With r2SCAN+SOC, we obtain for CuAgIn2S4 (I-4, tetragonal) an average volume per atom of 23 Å³ per atom. Calculations on BaAg2Sn3 (P6/mmm, hexagonal) with BLYP yield an electronic DOS in a window of about ±0.2 eV centered on the Fermi energy of 0.440 states/eV per atom. Calculations on Cd4SeS3 (Amm2, orthorhombic) with GGA-PBEsol yield an average volume per atom of 27 Å³ per atom. With GGA-PBEsol, we obtain for SrSn2Te3 (P-3m1) a wavenumber of the lowest-lying optical phonon at the Brillouin zone centre (negative if imaginary) of 49.91 cm-1. Calculations on Sc6Ir3Cu2Ag (Immm, orthorhombic) with r2SCAN+SOC yield an electronic DOS in a window of about ±0.4 eV centered on the Fermi energy of 0.541 states/eV per atom. Calculations on GaAl3P3Sb (Amm2, orthorhombic) with r²SCAN yield an average electron effective mass of 0.17 m0. With PET-OMat-S (machine-learned potential), we obtain for LaCuSi (P63/mmc) (on the lattice of LaZnSi) a wavenumber of the lowest-lying optical phonon at the Brillouin zone centre (negative if imaginary) of 71.65 cm-1. Calculations on Al2AsSb (I-42d, tetragonal) (-1.2% (001) biaxial strain) with DD-r2SCANH yield a theoretical lowest direct band-gap energy E_dir of 2.032 eV. With GGA-PBEsol, we obtain for K4Ta3NbO12 (Im-3m, cubic) (remark: doubtful: two programs disagree under PBEsol) a wavenumber of the lowest-lying optical phonon at the Brillouin zone centre (negative if imaginary) of -84.14 cm-1. With MS2, we obtain for SrCuIn2Ge (I4mm) an electronic DOS in a window of about ±0.2 eV centered on the Fermi energy of 0.251 states/eV per atom. With HSE, we obtain for AuPd2In3 (P4/mmm, tetragonal) an average volume per atom of 18 Å³ per atom. Calculations on LuHOSe (P21/m, monoclinic) with HSE yield a theoretical VBM–CBM gap of 3.1 eV. With r²SCAN, we obtain for Y2InGaN4 (Amm2) a wavenumber of the lowest-lying optical phonon at the Brillouin zone centre (negative if imaginary) of 68.29 cm-1. Calculations on RbAlBr6 (P1, triclinic) with revTPSS (remark: doubtful: it includes the strain energy of another functional's geometry) yield a heat of formation of -1.2 eV/atom. Calculations on CaSc3N (Pm-3m, cubic) with SCAN yield an average volume per atom of 21 Å³ per atom. Calculations on InFBrI (R3m, rhombohedral) with DD-PBE0 yield a theoretical VBM–CBM gap of 2.0 eV. With HSE, we obtain for ZrIn2 (Fddd, orthorhombic) a wavenumber of the lowest-lying optical phonon at the Brillouin zone centre (negative if imaginary) of -56.99 cm-1. Calculations on CuGaAl (F-43m) with r²SCAN yield an average volume per atom of 16 Å³ per atom. With DFT-LDA, we obtain for Na2TiTeO6 (Fm-3m, cubic) (remark: doubtful: it includes the strain energy of another functional's geometry) a heat of formation of -2.2 eV/atom. Calculations on GaAl3SbAs3 (R3m, rhombohedral) (uniaxially strained by -1.2% along [1-100]) with HSE yield a theoretical VBM–CBM gap of 1.0 eV. With MACE-MPA-0 (machine-learned potential), we obtain for Zr2ReRh (P4/mmm, tetragonal) a G_H of 74.86 GPa, a VRH-averaged elastic modulus E of 198.9 GPa, a C11 of 359.8 GPa, a C12 of 120.9 GPa, a C13 of 115.0 GPa and a C33 of 322.8 GPa. With HISS, we obtain for RbCdIrBrCl5 (P1, triclinic) (remark: doubtful) a direction-averaged hole mass m_h (harmonic mean) of 2.587 m0. With HSE, we obtain for Mg3InN (Pm-3m, cubic) an average volume per atom of 17 Å³ per atom. Calculations on Ga2Al2N3As (P3m1, trigonal) with r²SCAN yield a wavenumber of the lowest-lying optical phonon at the Brillouin zone centre (negative if imaginary) of 62.33 cm-1.